Calculated properties

| Crystal | Symmetry | Case | Functional | Remark | Formation enthalpy [eV] |
|---|---|---|---|---|---|
| Ni2PO5 | Fddd | neutral Ni vacancy, 32-atom cell, from the pure elements | hybrid DFT (HSE06) | doubtful: it includes the strain energy of another functional's geometry | 6.27 |
| Ca2RhPdSn4 | Amm2 | neutral Ca-on-Rh antisite, 32-atom cell, from the pure elements | hybrid DFT (HSE06) | doubtful: it includes the strain energy of another functional's geometry | 2.66 |
| orthorhombic In$_7$NP$_6$ | No. 44 | neutral indium-site vacancy (V$_\text{In}$) (site 4 of 4), 28-atom supercell, referenced to the pure elements | PBEsol+D3(BJ) | doubtful: it includes the strain energy of another functional's geometry | 4.30 |
| Hf5TiC2N4 | P-3m1 | neutral Hf vacancy (site 2 of 3), 36-atom cell, from the pure elements | DFT (PBEsol) | - | 2.82 |
| trigonal RhZn$_2$Al$_6$ | No. 157 | neutral aluminum-site vacancy (V$_\text{Al}$) (13-fold site), 27-atom supercell, referenced to the pure elements | DFT (PBEsol) | - | 0.66 |
| Na2LiIrCl6 | R3 | neutral Li vacancy, 40-atom cell, from the pure elements | DFT (PBEsol) | - | 3.37 |
| TiTa2Nb5 | I4/mmm | neutral Nb vacancy (next to 8 Nb), 32-atom cell, from the pure elements | DFT (r2SCAN) | - | 2.90 |
| LiAgCl2 | I-42d | neutral Li-on-Ag antisite, 32-atom cell, from the pure elements | r2SCAN+D3(BJ) | - | -3.00 |
| hexagonal Ta$_3$VN$_4$ | No. 187 | neutral vanadium-site vacancy (v$_\text{V}$), 32-atom supercell, referenced to the pure elements | PET-OMat-S (machine-learned potential) | - | 3.17 |
| hexagonal Zr4AuN3 | P63/mmc | neutral vacancy on the Au sublattice (V_Au), relative to the pure elements, supercell of 48 atoms | DFT (r2SCAN) | - | 1.99 |
| trigonal Sn$_5$Ge$_2$Si$_5$ | No. 156 | neutral antisite silicon on the germanium sublattice (Si$_\text{Ge}$) (site 2 of 2), 36-atom supercell, referenced to the pure elements | DFT (LDA) | doubtful: it includes the strain energy of another functional's geometry | 0.18 |
| cubic V$_6$MnIn | No. 200 | neutral vanadium-site vacancy (v$_\text{V}$), 32-atom supercell, referenced to the pure elements | r2SCAN+rVV10 | - | 2.92 |
| ordered MoS$_{0.5}$Se$_{0.5}$Te | - | neutral selenium-site vacancy (V$_\text{Se}$) in a sheet, 36-atom supercell, referenced to the pure elements | hybrid DFT (HSE06) | - | 3.02 |
| rhombohedral Zr$_2$Mo$_2$C$_3$ | No. 160 | neutral zirconium-site vacancy (V$_\text{Zr}$) (6-fold site), 28-atom supercell, referenced to the pure elements | r2SCAN+D3(BJ)-ATM | - | 4.74 |
| tetragonal YTaCo$_4$B$_4$ | No. 123 | neutral boron-site vacancy (V$_\text{B}$) (4-fold site), 40-atom supercell, referenced to the pure elements | DFT (r2SCAN) | - | 2.57 |
| rhombohedral ordered In$_{0.25}$Ga$_{0.75}$Sb | No. 160 | neutral antimony-site vacancy (V$_\text{Sb}$) (site 1 of 8), 48-atom supercell, referenced to the pure elements | MACE-MPA-0 (machine-learned potential) | - | 2.31 |